Formula & Case & Method & Remark & Shortest bond from adsorbate H to surface Si [Å] & Longest Si-H bond length within the adsorbate [Å] & Si-Si bond length within the adsorbate [Å] \\
\hline
Si$_{2}$H$_{6}$ adsorbed on Si-terminated Mo$_{3}$Si(110) precovered with 17.0 O per nm² & 1.35 nm² cell & rev-vdW-DF2 & the surface itself rearranges; the layer rearranges into a lower form than its reference; it may split as it lands; the layer has a lower arrangement that the search missed; the search may have missed a lower arrangement of the layer; may include a further rebuilding of the surface & 1.70 & 1.58 & 2.35 \\